Computed values

With phonons at Γ and the response to a field (r2SCAN), we obtain for Th3Sb4 (I-43d) (temperature: 600, bands: hse06, carriers: holes, doping: 19) a low-frequency dielectric constant used as input to AMSET of 36.5 and an effective polar phonon frequency in energy units of 19 meV.

Calculations on Ga₂GeN₄Zn (I-42m, No. 121) (temperature: 300) with Boltzmann equation in PET-MAD, on a structure that the potential relaxed and DFT didn't yield a directionally averaged lattice contribution to the thermal conductivity at 300 K (MLFF + BTE) of 89.34 W/m-K, a lattice thermal conductivity along the most conductive direction at 300 K from the Boltzmann transport equation with a machine-learned potential of 89.51 W/m-K, a lattice contribution to the thermal conductivity at 300 K, minimized over direction (Boltzmann equation, ML interatomic potential) of 89.25 W/m-K, an anisotropy factor κ_lat(max)/κ_lat(min) at T = 300 K from the BTE with MLIP force constants of 1.00, an average lattice thermal conductivity without isotope scattering at 300 K from the Boltzmann transport equation with a machine-learned interatomic potential of 99.72 W/m-K and a MLIP-BTE average phonon linewidth normalized by frequency at 300 K of 0.40 %.

With r2SCAN+rVV10, we obtain for the (100) surface of Ti6PbTe (Pm-3) a specific surface energy of 1.7 J m-2.

Calculations on C₂LuN₉Si₆Th₂ (P4bm, No. 100) with r2SCAN yield a magnetic moment per atom of 0.0 μB/atom.

With r2SCAN+rVV10, we obtain for Bi₁₂Ir₁₅S₁₆Sb₅ (R3, No. 146) a magnetic moment per atom of 0.0 μB/atom.

With r2SCAN+rVV10, we obtain for double perovskite AgBr₆Cs₂Ga (210) a specific surface energy of 0.3 J m-2.

With Boltzmann equation in PET-OMat, on a structure that the potential relaxed and DFT didn't, we obtain for DyTaN2 (P63/mmc) (temperature: 300) (remark: without scattering by electrons; metallic, and in good metals electrons carry most of the heat; the lattice part leaves out scattering by electrons, so may be too high) a κ_L along b at 300 K (BTE, MLIP) of 72.71 W/m-K and a c-axis lattice thermal conductivity at 300 K from the Boltzmann transport equation with a machine-learned potential of 26.16 W/m-K.

Calculations on RbAu3Ga4S8 (Pbam) with r2SCANh yield a calculated energy band gap of 2.9 eV.

With HSE06, we obtain for BiO₃Tb (R-3, No. 148) (remark: with spin-orbit coupling) a decomposition energy ΔE_d (compound minus competing phases) of 97 meV atom⁻¹.

Calculations on BiO₄Ta (P-1, No. 2) with r2SCAN+rVV10 yield a formation enthalpy of -2.5 eV atom⁻¹.

Calculations on N₃O₁₃Ti₁₀ (Cm, No. 8) with r2SCAN, from the optical spectrum yield a free-carrier plasma frequency ω_p of 2.77 eV.

With DD-r2SCANH with spin-orbit coupling, we obtain for Be₃HgTe₄ (I-42m, No. 121) a calculated energy band gap of 1.8 eV.

With r2SCAN+rVV10, we obtain for thiospinel CoRh2S4 (Fd-3m) a maximum local magnetic moment of 2.06 μ_B, a net magnetization of 0.00 T and an energy advantage of parallel spin alignment over the best alternative arrangement of -114 meV per magnetic atom.

With r2SCAN, we obtain for Ag₃AsHg₂I₄ (I-4m2, No. 119) a formation enthalpy of -0.2 eV atom⁻¹.

Calculations on Li3ScTi4Co2Ni3Ge5 (C2) with r2SCAN yield a formation enthalpy of -0.6 eV atom⁻¹.

Calculations on Ca7O6S (R-3) with r2SCAN yield a mean atomic volume of 15 Å³ per atom.